Calculated properties

At the r2SCAN meta-GGA level, the 15 O atoms (those within 4 Å of the defect) at an O vacancy holding two H (charge 0; as two H on metals; the missing O was bonded to 1 In and 2 Ga; nearest metals Ga at 2.0 Å, In at 2.1 Å, Ga at 2.5 Å, In at 3.0 Å and Ga at 3.4 Å) in amorphous In-Ga-Zn oxide (In:Ga:Zn = 2:3:1) (remark: not checked against measurements; a learned potential made the glass) shows an average initial-state O 1s BE shift vs. the same atoms in the defect-free cell of -0.01 eV.
According to r2SCAN meta-GGA, the 11 O atoms (those within 4 Å of the defect) at an O vacancy (charge 0; the missing O was bonded to 1 Ga and 2 Zn; nearest metals Ga at 1.5 Å, Zn at 1.5 Å, Zn at 1.9 Å, Ga at 3.0 Å and Zn at 3.3 Å) in amorphous Ga-Zn oxide (Ga:Zn = 1:2) (remark: not checked against measurements; a learned potential made the glass) has an average initial-state O 1s BE shift vs. the same atoms in the defect-free cell of 0.01 eV.